Computed values

* Cs₃IrF₇ (space group P4/mbm), (1 1 0) surface plane: r2SCAN surface formation energy 0.21 J m-2